{"compound": "monoclinic Ni6PtCu2", "space_group": "C2/m", "method": "DFT (r2SCAN)", "shortest Ni–Ni distance [angstrom]": 2.41, "distance between the nearest nickel and copper atoms [angstrom]": 2.46, "distance between the nearest nickel and platinum atoms [angstrom]": 2.53}